Calculated properties

Within a mean-field microkinetic model on r2SCAN+rVV10//rev-vdW-DF2 (worse than guessing on published processes), thermal ALD of Ni on Ni(111) from Ni(acac)2, then AlH3(N(CH3)3) (doses: 10 Pa for 2 s then 100 Pa for 10 s, with 5 s purges, acac: acetylacetonate) (remark: this model missed its lab check; the model has no sink for the precursor's carbon, so any that stays limits growth; the cycles deposit an excess of the co-reactant's metal, off the film's composition, with solid AlN favoured; the co-reactant alone keeps depositing its own metal) is found to have a net GPC (Ni, 200 °C) of 0.20 atoms/nm².